Simulation summary

Calculations on the Na_i–Zr_Si complex in alpha-quartz silica (charge +1) with r2SCAN meta-GGA yield a QTAIM charge of a single O atom 1.4 Å away from the defect centre of -1.48 e, a QTAIM charge of a single O atom 1.5 Å away from the defect centre of -1.49 e, a QTAIM charge of a single Si atom 2.8 Å away from the defect centre of 3.24 e, a QTAIM charge of a single O atom 2.9 Å away from the defect centre of -1.44 e, a QTAIM charge of a single O atom 3.1 Å away from the defect centre of -1.44 e and a QTAIM charge of a single O atom 3.3 Å away from the defect centre of -1.64 e. With r²SCAN + SOC + Boltzmann transport with a constant mean free path, we obtain for Ni2Ta9S6 in P-62m (r2SCAN structure) (remark: the same calculation in r2SCAN missed its lab check; so anisotropic that a polycrystal's value can lie far from the mean) an ordinary RH at 295 K (H ∥ a, low-field limit, negative if electron-like) of -4.03 ×10⁻¹⁰ m³/C, a 295 K low-field ordinary Hall coefficient (B along c, electrons negative, holes positive) of -71.3 ×10⁻¹⁰ m³/C and a 295 K ordinary Hall coeff. (low field, avg. over directions, − for electrons, + for holes) of -26.4 ×10⁻¹⁰ m³/C. Calculations on gaseous Se(OH)(OEt) (name: ethoxo(hydroxo)selenium) with ωB97X-D3(BJ) yield a zero-point vibrational energy (ZPVE) of 2.325 eV. With r²SCAN+rVV10//rev-vdW-DF2, we obtain for the surface reaction CH2NC(CH3)NC_ads → CHNC(CH3)NC_ads + H_ads on single-crystal Ru(0001) (remark: the same calculation in rev-vdW-DF2 missed its lab check) an intrinsic activation energy of the surface step, from the adsorbed reactant of 0.27 eV. With r2SCAN meta-GGA, we obtain for slip by 1/2[1-10] on (111) in GaP in F-43m (in the shuffle set, with 10×10²⁰ free electrons per cm³) (remark: not checked against measurements) an unstable SFE with out-of-plane relaxation only of 1211 mJ/m², a fraction of the full slip at which the generalized stacking fault energy peaks, relaxed only along the normal of 0.5 and a maximum restoring stress, relaxation along the plane normal only of 10.21 GPa. Calculations on a self-supporting (001)-cut sheet of tetragonal anatase (I41/amd) TiO2 made up of 6 layers of cations (bare) with HSE06 on r²SCAN+rVV10 geometries (remark: this method missed its lab check; the k-mesh can miss a band edge) yield a depth of the bulk valence band maximum below the average of the two surface vacuum levels of 7.92 eV. Calculations on the reaction [Cu(H2O)6]²⁺ + NH3 ⇌ [Cu(NH3)(H2O)4]²⁺ + 2 H2O in aqueous solution with ωB97M-V/SMD//B3LYP-D4 with no outer waters (remark: this method missed its lab check; the method's mean absolute error on like measurements is 8.1 log units) yield a log K for binding at 25 °C of 7.4 and a standard reaction free energy ΔG° at 25 °C of -42.1 kJ mol⁻¹. Calculations on an O atom (bonded to 4 In at 2.09 to 2.28 Å) in amorphous InZnO_x (In/Zn = 5/1) (defect-free, quenched sample 2) with r²SCAN with semicore states (remark: such values missed their lab check; a learned potential made the glass; the sign means little, as η is near 1) yield a nuclear quadrupole coupling constant C_Q of ¹⁷O of -2.96 MHz. With r²SCAN (VASP), we obtain for C on Ge's site at the intrinsic stacking fault on (111) in Ge in Fd-3m (charge 0) a Bader charge on C at the site closest to the fault plane of -1.2 e, a closest carbon–germanium contact at the position nearest the plane of the fault of 2.105 angstrom, an off-center displacement of C at the site closest to the fault plane of 0.02 angstrom, a Bader charge of C far from the fault of -1.1 e, a shortest C–Ge bond length far from the fault of 2.112 angstrom and an off-site shift Δr(C) at a site remote from the fault of 0.00 angstrom. With r²SCAN-D4//ωB97X-D3(BJ), we obtain for the gas-phase ion-pair formation e⁻ + IrCl3(OH) → IrCl3⁺ + OH⁻ + e⁻ (remark: not checked against measurements; a ground state's spin is unsure) a thermodynamic threshold energy at 0 K of 10.40 eV. Calculations on an O atom (bonded to 1 In, 1 Ga and 2 Zn; to 1 Ga and 2 Zn without the defect; 2.56 Å from the defect) at an O vacancy (charge +2; the missing O was bonded to 1 In, 1 Ga and 1 Zn; nearest metals Ga at 1.9 Å, In at 2.1 Å, Zn at 2.3 Å, Zn at 3.2 Å and Zn at 3.3 Å) in amorphous In-Ga-Zn oxide (In:Ga:Zn = 1:1:4) with r2SCAN meta-GGA (remark: not checked against measurements; a learned potential made the glass; includes a lasting rearrangement of the glass; without the cell's charged background, about 0.2 eV higher per unit of positive charge; with the core hole its sign may differ) yield an O 1s BE shift (initial state only) vs. mean O BE of the defect-free film of 0.54 eV and an O 1s binding energy shift in the initial-state approximation, relative to the same atom without the defect of 0.30 eV. With r2SCAN meta-GGA, we obtain for wurtzite-structure AlN containing 16.7 at.% calcium and 16.7 at.% silicon relative to total cations ((0001) film at +3% biaxial strain, one quasi-random Al32Ca8Si8N48 cell) (remark: not checked against measurements) an a of 3.281 angstrom and a unit-cell edge c of 4.980 angstrom.